Calculations on Nb substituting for Ta in TaWGe [P31m] (1 in 9) with r2SCAN+SOC yield a density of electronic states g(E) within roughly 0.4 eV on either side of the Fermi level of 0.376 states/eV per atom.
Calculations on NiFe3Zr3Ge2 [P31m] with DFT (PBEsol) (remark: doubtful: it relaxed to a cell whose proportions differ from the given one's by over 8%) yield a density of electronic states g(E) within roughly 0.4 eV on either side of the Fermi level of 0.891 states/eV per atom, a spin polarization near EF of -17.38 % and a largest local magnetic moment (spin contribution) of 0.420 μ_B.
Calculations on NiTiSi4 [C2/m] with BEEF-vdW yield a density of electronic states g(E) within roughly 0.4 eV on either side of the Fermi level of 0.354 states/eV per atom.
With DFT (PBEsol), we obtain for CoB [Cmcm] a density of electronic states g(E) within roughly 0.4 eV on either side of the Fermi level of 0.454 states/eV per atom, a shear modulus (VRH average) of 157.5 GPa, a Hill Young's modulus EH of 406.3 GPa, a polycrystalline Poisson's ratio ν (Hill average) of 0.290, a longitudinal sound speed in the polycrystalline material of 8.346 km/s and a transverse sound velocity vt of the polycrystalline aggregate of 4.542 km/s.
Calculations on a neutral O vacancy (site 1 of 8) in CaLa3Fe4O12 [Pm] (40-atom cell) with r2SCAN meta-GGA yield a density of electronic states g(E) within roughly 0.4 eV on either side of the Fermi level of 0.240 states/eV per atom, a spin polarization near EF of -21.24 %, a M_tot per cell of 37.41 μ_B and a largest local magnetic moment (spin contribution) of 3.957 μ_B.
Calculations on the neutral V_In defect (5-fold site) in AlIn5As3Sb3 [Amm2] (24-atom cell) with DFT-LDA yield a density of electronic states g(E) within roughly 0.4 eV on either side of the Fermi level of 0.377 states/eV per atom.
With r2SCAN meta-GGA, we obtain for the neutral Rh_i defect in Zn2RhLa6 [P-62m] (27-atom cell) a density of electronic states g(E) within roughly 0.4 eV on either side of the Fermi level of 1.103 states/eV per atom.
Calculations on CrMoV2 [Fm-3m] with OFR2 yield a density of electronic states g(E) within roughly 0.4 eV on either side of the Fermi level of 1.033 states/eV per atom.
Calculations on the Hf_Ba defect in Ti2LaBaO6 [P4/mmm] (1 in 4) with HSEsol yield a density of electronic states g(E) within roughly 0.4 eV on either side of the Fermi level of 0.296 states/eV per atom.
Calculations on Ta5HfC6 [P4/mmm] with HSEsol yield a density of electronic states g(E) within roughly 0.4 eV on either side of the Fermi level of 0.243 states/eV per atom.
With rev-vdW-DF2, we obtain for the Cd_Au defect in Sn3AuBa [I4mm] (1 in 5) a density of electronic states g(E) within roughly 0.4 eV on either side of the Fermi level of 0.336 states/eV per atom.
Calculations on a neutral Ta vacancy (next to 2 Fe, 6 Nb and 6 Ta) in Ta3Nb2Fe [Cmmm] (24-atom cell) with HSE06 hybrid DFT yield a density of electronic states g(E) within roughly 0.4 eV on either side of the Fermi level of 0.874 states/eV per atom, a spin polarization near EF of 4.33 %, a M_tot per cell of 6.617 μ_B and a largest local magnetic moment (spin contribution) of 3.042 μ_B.
Calculations on Sn2InAu4 [Pbam] with r2SCAN+rVV10 (remark: doubtful) yield a density of electronic states g(E) within roughly 0.4 eV on either side of the Fermi level of 0.294 states/eV per atom.
Calculations on AlNi3Y2Si4 [P-4m2] with DFT (PBEsol) yield a density of electronic states g(E) within roughly 0.4 eV on either side of the Fermi level of 0.317 states/eV per atom.
Calculations on the Bi_Sn defect (site 2 of 3) in Sn4TiPd3La2 [C222] (1 in 12) with DFT (PBEsol) yield a density of electronic states g(E) within roughly 0.4 eV on either side of the Fermi level of 0.577 states/eV per atom.
With r2SCAN meta-GGA, we obtain for Rh substituting for Co in TaRuCoPt [Pmmm] (1 in 8) a density of electronic states g(E) within roughly 0.4 eV on either side of the Fermi level of 0.634 states/eV per atom.
Calculations on ReWS4 [P-1] with rev-vdW-DF2 yield a density of electronic states g(E) within roughly 0.4 eV on either side of the Fermi level of 0.311 states/eV per atom.
Calculations on the Na_Ca defect (next to 8 Ge and 4 Pt) in PtCa2Ge3 [P6/mmm] (1 in 8) with DFT (PBEsol) yield a density of electronic states g(E) within roughly 0.4 eV on either side of the Fermi level of 0.298 states/eV per atom.
Calculations on FeCd4OTe4 [I-4] with r2SCAN meta-GGA (remark: doubtful: the run may have ended in a false, metastable or unconverged electronic or spin state) yield a density of electronic states g(E) within roughly 0.4 eV on either side of the Fermi level of 0.274 states/eV per atom and a spin polarization near EF of -96.57 %.
With rev-vdW-DF2, we obtain for L12 SnNi3 [Pm-3m] a density of electronic states g(E) within roughly 0.4 eV on either side of the Fermi level of 0.857 states/eV per atom.
With DFT (PBEsol), we obtain for the Co_Pt defect in PtNb2Si2 [P4/mbm] (1 in 6) a density of electronic states g(E) within roughly 0.4 eV on either side of the Fermi level of 0.552 states/eV per atom.
With MS-B86bl, we obtain for a sheet of IrNi3Se8 a density of electronic states g(E) within roughly 0.4 eV on either side of the Fermi level of 0.450 states/eV per atom.
Calculations on the neutral V_N defect in Mo3NbC2N2 [P-6m2] (32-atom cell) with DFT (PBEsol) yield a density of electronic states g(E) within roughly 0.4 eV on either side of the Fermi level of 0.331 states/eV per atom.
With optB86b-vdW, we obtain for the Tl_Al defect in Al2Zn4Ca [I4/mmm] (1 in 8) a density of electronic states g(E) within roughly 0.4 eV on either side of the Fermi level of 0.380 states/eV per atom.
Calculations on Bi2Sn2Ca [Cmcm] with r2SCAN meta-GGA yield a density of electronic states g(E) within roughly 0.4 eV on either side of the Fermi level of 0.375 states/eV per atom.
Calculations on the neutral C_i defect in GaNi2Y [P63/mmc] (32-atom cell) with DFT-LDA yield a density of electronic states g(E) within roughly 0.4 eV on either side of the Fermi level of 0.615 states/eV per atom.
Calculations on a neutral La interstitial in BaLaTi2O5 [P4/mmm] (36-atom cell) with HSE06 hybrid DFT yield a density of electronic states g(E) within roughly 0.4 eV on either side of the Fermi level of 0.251 states/eV per atom.
With r2SCAN meta-GGA, we obtain for InCuY [P31m] a density of electronic states g(E) within roughly 0.4 eV on either side of the Fermi level of 0.429 states/eV per atom.
With DFT (PBEsol), we obtain for the Na_Nb defect in rock-salt NbC (1 in 16) a density of electronic states g(E) within roughly 0.4 eV on either side of the Fermi level of 0.353 states/eV per atom.
With DFT-LDA, we obtain for the Pb_Ag defect (next to 12 Ag) in Cu2Ag3 [R-3m] (1 in 21) a density of electronic states g(E) within roughly 0.4 eV on either side of the Fermi level of 0.291 states/eV per atom.
With r2SCAN meta-GGA, we obtain for the Zn_In defect (9-fold site) in In3La5O [Fmmm] (1 in 12) (remark: doubtful: the average over energy may be far from the value at the Fermi level itself, and can even change the other way) a density of electronic states g(E) within roughly 0.4 eV on either side of the Fermi level of 0.843 states/eV per atom.
Calculations on the neutral V_Ag defect in Zn4Ag [I4/mmm] (25-atom cell) with DFT (PBEsol) yield a density of electronic states g(E) within roughly 0.4 eV on either side of the Fermi level of 0.281 states/eV per atom.